We ran r2SCAN on the (001) surface of MnCo2Al4 (space group I4/mmm) and found that its work function is 3.32 eV.
We ran r2SCAN on In2CdSc (space group P4/mmm) and found that its phonon-limited resistivity at 300 K along the best direction in r2SCAN, with any correction for spin-orbit coupling is 9.29 μΩ cm.
We ran PBE0 on zinc-blende ZnTe and found that its calculated band gap is 2.78 eV. Measurements on it find a band gap of 2.28 eV (298 K).
When GaLa3O6 (space group Cmc2_1) is calculated with r2SCAN, the net moment is 0.00 μB per atom.
When SnGa2Te (space group I-42d) is calculated with a fit to the RPA's screening (on r2SCAN's bands), the inverse range of the screening is 1.12 Å⁻¹.
We ran phonons alone in r2SCAN, at 300 K on Ti3ON (space group R3c) and found that its mean free path of electrons at 300 K in r2SCAN, with any correction for spin-orbit coupling is 2.3 nm and its phonon-limited resistivity at 300 K is 72.92 μΩ cm.
We ran r2SCAN+rVV10 on Zn2CdSe3 (space group Cc) and found that its volume is 24.2 Å³ per atom.
We ran r2SCAN+rVV10 on the (110) surface of Rb3AuSn4 (space group Pmmn) and found that its surface energy is 0.28 J/m².
When Al2PbS4 (space group I422) is calculated with r2SCAN, the density is 3.96 g/cm³, the energy above competing phases is 31 meV/atom and the cohesive energy is 4.22 eV/atom. When Al2PbS4 (tetragonal) is measured, the density is 4.17 g/cm³ (directly measured, not X-ray).
When SnBaGe3O9 (space group P-6c2) is calculated with HSE06, the calculated band gap is 4.88 eV.
We ran r2SCAN on VTiCuS4 (space group Pmma) and found that its volume is 17.5 Å³ per atom.
We ran r2SCAN on HgZn3O4 (space group Pmn21) and found that its density is 7.33 g/cm³, its energy above competing phases is 54 meV/atom and its cohesive energy is 3.30 eV/atom.